ordered GeSe0.75S0.25 (P-1, #2), B_i center, alloy with an ordered atomic arrangement by DD-RSH-CAM -> nearest-neighbor B-S distance (charge state +3) 1.89 Å, nearest-neighbor B-S distance (charge state +1) 1.90 Å, nearest-neighbor B-S distance (charge state -2) 1.81 Å, nearest-neighbor B-S distance (charge state -3) 1.83 Å
2H-WS2 (P6_3/mmc, #194), B_W center by DD-RSH-CAM -> nearest-neighbor B-S distance (charge state 0) 1.89 Å, distance of the B atom from the lattice site, charge 0 0.89 Å, nearest-neighbor B-S distance (charge state -1) 1.89 Å, distance of the B atom from the lattice site, charge -1 0.88 Å, nearest-neighbor B-S distance (charge state -2) 1.89 Å, distance of the B atom from the lattice site, charge -2 0.83 Å
2H-MoS2, B_Mo center by DD-RSH-CAM -> nearest-neighbor B-S distance (charge state 0) 1.90 Å, distance of the B atom from the lattice site, charge 0 0.90 Å, nearest-neighbor B-S distance (charge state -1) 1.89 Å, distance of the B atom from the lattice site, charge -1 0.89 Å